* otherwise H-covered Si(001)-2×1, reaction SiCl3* + H* → SiCl2* + HCl(g) (elimination from an adsorbed fragment; the group's Cl leaves with the other site's H, and its Si atom bonds to that site) at the two atoms of one dimer (Si-SiCl3 and Si-H), 2.36 nm² cell: ωB97M-V//r2SCAN+rVV10 (remark: not checked against measurements) reaction barrier 3.32 eV, ΔE‡_rev (adsorbed products) 0.99 eV